Calculated properties

## magnesium rhodium zinc boride Mg2Rh4Zn2B [I4/mmm]
DFT-r2SCAN results
mean Bader basin volume V_Bader of Mg: 5.3 Å³
mean Bader basin volume V_Bader of Rh: 19.9 Å³
mean Bader basin volume V_Bader of Zn: 12.7 Å³
mean Bader basin volume V_Bader of B: 6.8 Å³

## sodium actinium aluminum hydride Na2AcAlH8 [P2/m]
DFT-r2SCAN results
effective mass of holes in the b direction: 0.52 m₀
hole effective mass along a: 0.58 m₀
effective mass of holes along c*: 24 m₀

## lanthanum gallium silicide La2GaSi2 [C2/m]
DFT-r2SCAN results
second-order elastic constant C44: 70.2 GPa
second-order elastic constant C55: 36.3 GPa
second-order elastic constant C66: 43.0 GPa
second-order elastic constant C15: -11.7 GPa
second-order elastic constant C25: 6.2 GPa
second-order elastic constant C35: -8.8 GPa

## rubidium cadmium ruthenium bromide RbCdRuBr6 [C2]
r2SCAN+rVV10 results
magnetic moment at the Ru site: 0.77 μ_B

## KHoW2O8 (KHoW) [C2/c]
DFT-r2SCAN results
second-order elastic constant C11: 139 GPa
second-order elastic constant C12: 64.1 GPa
second-order elastic constant C13: 78.4 GPa
second-order elastic constant C22: 184 GPa
second-order elastic constant C23: 94.4 GPa
second-order elastic constant C33: 179 GPa

## indium gallium germanide In12Ga6Ge [R-3]
DFT-r2SCAN results
magnitude of CQ(Ge): 28.1 MHz
frequency of the uppermost Ge NQR line: 4.69 MHz

## Sr3UPu2P6 [C2/m]
r2SCAN+rVV10 results
magnetization M: 0.00 μ_B/atom

## Nb4Fe2N [Fd-3m]
DFT-r2SCAN results
μ0M: 0.56 T
degree of spin polarisation at the Fermi energy: -49 %